PET-MAD-S 1.6 (machine-learned potential) gives a neutral scandium-on-yttrium antisite (site 2 of 2) in rhombohedral LaY2ScO6 (R3) (40-atom cell, from the pure elements) a formation energy of -0.2 eV.